dissociative ionization of gas-phase ZrClBr3 by electron impact to give ZrClBr2⁺ + Br + 2e⁻ | ωB97M-V//ωB97X-D3(BJ) (remark: not checked against measurements) | 0 K thermochemical threshold energy: 11.86 eV
gas-phase dissociative ionization e⁻ + Ag(Me-amd) → Ag⁺ + Me-amd + 2 e⁻, Me-amd: N,N'-dimethylacetamidinato | B2GP-PLYP-D3(BJ)//ωB97X-D3(BJ) (remark: not checked against measurements) | 0 K thermochemical threshold energy: 9.58 eV
gas-phase dissociative ionization e⁻ + V(OMe)3 → V(OMe)2 + OCH3⁺ (rearranged) + 2 e⁻ | r2SCAN-D4//ωB97X-D3(BJ) (remark: not checked against measurements) | 0 K thermochemical threshold energy: 10.86 eV
dissociative electron attachment to gas-phase NiBr producing Ni⁻ and Br | CCSD(T)//ωB97X-D3(BJ) (remark: not checked against measurements; includes a large, rough spin-orbit shift) | 0 K thermochemical threshold energy: 2.20 eV